Formula	Case	Functional	Remark	Result
Sc–Zr pair (neutral atoms, isolated)	lowest electronic state found, spin-unrestricted	scalar-relativistic PBE0	unlike r2SCAN's	number of spin-up minus spin-down electrons with the atoms 2.2 Å apart 1
Ar–Os pair (neutral atoms, isolated)	lowest electronic state found, spin-unrestricted	scalar-relativistic r2SCAN	-	number of spin-up minus spin-down electrons with the atoms 1.3 Å apart 2; number of spin-up minus spin-down electrons with the atoms 1.4 Å apart 2; number of spin-up minus spin-down electrons with the atoms 1.5 Å apart 2; number of spin-up minus spin-down electrons with the atoms 1.6 Å apart 2; number of spin-up minus spin-down electrons with the atoms 1.8 Å apart 2; number of spin-up minus spin-down electrons with the atoms 2 Å apart 4
B–P pair (neutral atoms, isolated)	lowest electronic state found, spin-unrestricted	scalar-relativistic MP2	unlike r2SCAN's	number of spin-up minus spin-down electrons with the atoms 0.07 Å apart 0.00
Na–As pair (neutral atoms, isolated)	lowest electronic state found, spin-unrestricted	scalar-relativistic r2SCAN	-	number of spin-up minus spin-down electrons with the atoms 2 Å apart 2; number of spin-up minus spin-down electrons with the atoms 2.2 Å apart 2; number of spin-up minus spin-down electrons with the atoms 2.4 Å apart 2
Be–F pair (neutral atoms, isolated)	lowest electronic state found, spin-unrestricted	scalar-relativistic r2SCAN	-	number of spin-up minus spin-down electrons with the atoms 0.6 Å apart 1; number of spin-up minus spin-down electrons with the atoms 0.7 Å apart 1; number of spin-up minus spin-down electrons with the atoms 0.8 Å apart 1; number of spin-up minus spin-down electrons with the atoms 0.9 Å apart 1; number of spin-up minus spin-down electrons with the atoms 1 Å apart 1; number of spin-up minus spin-down electrons with the atoms 1.1 Å apart 1
Te–La pair (neutral atoms, isolated)	lowest electronic state found, spin-unrestricted	scalar-relativistic r2SCAN	-	number of spin-up minus spin-down electrons with the atoms 0.35 Å apart 3; number of spin-up minus spin-down electrons with the atoms 0.4 Å apart 1; number of spin-up minus spin-down electrons with the atoms 0.45 Å apart 1; number of spin-up minus spin-down electrons with the atoms 0.5 Å apart 1; number of spin-up minus spin-down electrons with the atoms 0.6 Å apart 3; number of spin-up minus spin-down electrons with the atoms 0.7 Å apart 1
Al–Y pair (neutral atoms, isolated)	lowest electronic state found, spin-unrestricted	scalar-relativistic Hartree-Fock	unlike r2SCAN's	number of spin-up minus spin-down electrons with the atoms 0.8 Å apart 2; number of spin-up minus spin-down electrons with the atoms 1.2 Å apart 4; number of spin-up minus spin-down electrons with the atoms 1.8 Å apart 2; number of spin-up minus spin-down electrons with the atoms 2 Å apart 4; number of spin-up minus spin-down electrons with the atoms 2.2 Å apart 4
Cu–Ag pair (neutral atoms, isolated)	lowest electronic state found, spin-unrestricted	scalar-relativistic r2SCAN	-	number of spin-up minus spin-down electrons with the atoms 0.8 Å apart 0.00; number of spin-up minus spin-down electrons with the atoms 0.9 Å apart 0.00; number of spin-up minus spin-down electrons with the atoms 1 Å apart 2; number of spin-up minus spin-down electrons with the atoms 1.1 Å apart 0.00; number of spin-up minus spin-down electrons with the atoms 1.2 Å apart 0.00; number of spin-up minus spin-down electrons with the atoms 1.3 Å apart 0.00
Nb–Cs pair (neutral atoms, isolated)	lowest electronic state found, spin-unrestricted	scalar-relativistic Hartree-Fock	unlike r2SCAN's	number of spin-up minus spin-down electrons with the atoms 0.4 Å apart 2; number of spin-up minus spin-down electrons with the atoms 0.6 Å apart 2; number of spin-up minus spin-down electrons with the atoms 2 Å apart 6
Zn–Pb pair (neutral atoms, isolated)	lowest electronic state found, spin-unrestricted	scalar-relativistic r2SCAN	spin-contaminated, so the true ground state's may differ	number of spin-up minus spin-down electrons with the atoms 0.35 Å apart 2; number of spin-up minus spin-down electrons with the atoms 0.4 Å apart 2
Te–Ir pair (neutral atoms, isolated)	lowest electronic state found, spin-unrestricted	scalar-relativistic Hartree-Fock	unlike r2SCAN's	number of spin-up minus spin-down electrons with the atoms 0.6 Å apart 3; number of spin-up minus spin-down electrons with the atoms 1.4 Å apart 3; number of spin-up minus spin-down electrons with the atoms 1.8 Å apart 3
isolated neutral Te–Te atom pair	lowest electronic state found, spin-unrestricted	scalar-relativistic LDA	unlike r2SCAN's	number of spin-up minus spin-down electrons with the atoms 0.7 Å apart 2
O–Re pair (neutral atoms, isolated)	lowest electronic state found, spin-unrestricted	scalar-relativistic Hartree-Fock	unlike r2SCAN's	number of spin-up minus spin-down electrons with the atoms 1.5 Å apart 5
an isolated pair of neutral Co and Lu atoms	lowest electronic state found, spin-unrestricted	scalar-relativistic r2SCAN	-	number of spin-up minus spin-down electrons with the atoms 0.9 Å apart 0.00; number of spin-up minus spin-down electrons with the atoms 1 Å apart 0.00; number of spin-up minus spin-down electrons with the atoms 1.1 Å apart 0.00; number of spin-up minus spin-down electrons with the atoms 1.2 Å apart 0.00; number of spin-up minus spin-down electrons with the atoms 1.4 Å apart 0.00; number of spin-up minus spin-down electrons with the atoms 1.5 Å apart 0.00
Sr–W pair (neutral atoms, isolated)	lowest electronic state found, spin-unrestricted	scalar-relativistic r2SCAN	-	number of spin-up minus spin-down electrons with the atoms 1.4 Å apart 2; number of spin-up minus spin-down electrons with the atoms 2 Å apart 4; number of spin-up minus spin-down electrons with the atoms 2.2 Å apart 4; number of spin-up minus spin-down electrons with the atoms 2.6 Å apart 6; number of spin-up minus spin-down electrons with the atoms 2.8 Å apart 6
Cr–Ga pair (neutral atoms, isolated)	lowest electronic state found, spin-unrestricted	scalar-relativistic Hartree-Fock	unlike r2SCAN's	number of spin-up minus spin-down electrons with the atoms 0.7 Å apart 3; number of spin-up minus spin-down electrons with the atoms 0.8 Å apart 3; number of spin-up minus spin-down electrons with the atoms 0.9 Å apart 3; number of spin-up minus spin-down electrons with the atoms 1.1 Å apart 3; number of spin-up minus spin-down electrons with the atoms 1.5 Å apart 5; number of spin-up minus spin-down electrons with the atoms 1.8 Å apart 7
Cs–Pb pair (neutral atoms, isolated)	lowest electronic state found, spin-unrestricted	scalar-relativistic PBE0	unlike r2SCAN's	number of spin-up minus spin-down electrons with the atoms 0.9 Å apart 3
Ba–Pt pair (neutral atoms, isolated)	lowest electronic state found, spin-unrestricted	scalar-relativistic r2SCAN	-	number of spin-up minus spin-down electrons with the atoms 0.9 Å apart 0.00; number of spin-up minus spin-down electrons with the atoms 1 Å apart 0.00; number of spin-up minus spin-down electrons with the atoms 1.1 Å apart 0.00; number of spin-up minus spin-down electrons with the atoms 1.2 Å apart 0.00; number of spin-up minus spin-down electrons with the atoms 1.3 Å apart 0.00; number of spin-up minus spin-down electrons with the atoms 1.4 Å apart 0.00
Rb–Lu pair (neutral atoms, isolated)	lowest electronic state found, spin-unrestricted	scalar-relativistic Hartree-Fock	unlike r2SCAN's	number of spin-up minus spin-down electrons with the atoms 0.4 Å apart 2; number of spin-up minus spin-down electrons with the atoms 0.6 Å apart 2; number of spin-up minus spin-down electrons with the atoms 0.7 Å apart 2; number of spin-up minus spin-down electrons with the atoms 0.8 Å apart 2; number of spin-up minus spin-down electrons with the atoms 1.1 Å apart 6; number of spin-up minus spin-down electrons with the atoms 1.2 Å apart 2
Li–Ti pair (neutral atoms, isolated)	lowest electronic state found, spin-unrestricted	scalar-relativistic MP2	unlike r2SCAN's	number of spin-up minus spin-down electrons with the atoms 0.125 Å apart 1; number of spin-up minus spin-down electrons with the atoms 1.1 Å apart 1; number of spin-up minus spin-down electrons with the atoms 1.2 Å apart 1; number of spin-up minus spin-down electrons with the atoms 1.3 Å apart 1; number of spin-up minus spin-down electrons with the atoms 1.4 Å apart 1
Mg–Te pair (neutral atoms, isolated)	lowest electronic state found, spin-unrestricted	scalar-relativistic r2SCAN	-	number of spin-up minus spin-down electrons with the atoms 0.7 Å apart 0.00; number of spin-up minus spin-down electrons with the atoms 0.8 Å apart 0.00; number of spin-up minus spin-down electrons with the atoms 0.9 Å apart 0.00; number of spin-up minus spin-down electrons with the atoms 1 Å apart 0.00; number of spin-up minus spin-down electrons with the atoms 1.1 Å apart 0.00; number of spin-up minus spin-down electrons with the atoms 1.2 Å apart 0.00
Ar–Zn pair (neutral atoms, isolated)	lowest electronic state found, spin-unrestricted	scalar-relativistic r2SCAN	-	number of spin-up minus spin-down electrons with the atoms 1.8 Å apart 0.00; number of spin-up minus spin-down electrons with the atoms 2 Å apart 0.00; number of spin-up minus spin-down electrons with the atoms 2.2 Å apart 0.00; number of spin-up minus spin-down electrons with the atoms 2.4 Å apart 0.00; number of spin-up minus spin-down electrons with the atoms 2.6 Å apart 0.00; number of spin-up minus spin-down electrons with the atoms 2.8 Å apart 0.00
Lu–Tl pair (neutral atoms, isolated)	lowest electronic state found, spin-unrestricted	scalar-relativistic r2SCAN	-	number of spin-up minus spin-down electrons with the atoms 1.6 Å apart 2; number of spin-up minus spin-down electrons with the atoms 1.8 Å apart 2; number of spin-up minus spin-down electrons with the atoms 2 Å apart 2; number of spin-up minus spin-down electrons with the atoms 2.2 Å apart 2; number of spin-up minus spin-down electrons with the atoms 2.4 Å apart 2; number of spin-up minus spin-down electrons with the atoms 2.6 Å apart 2
Co–Y pair (neutral atoms, isolated)	lowest electronic state found, spin-unrestricted	scalar-relativistic r2SCAN	-	number of spin-up minus spin-down electrons with the atoms 0.6 Å apart 2; number of spin-up minus spin-down electrons with the atoms 0.7 Å apart 0.00; number of spin-up minus spin-down electrons with the atoms 0.8 Å apart 0.00; number of spin-up minus spin-down electrons with the atoms 0.9 Å apart 0.00; number of spin-up minus spin-down electrons with the atoms 1 Å apart 0.00; number of spin-up minus spin-down electrons with the atoms 1.1 Å apart 0.00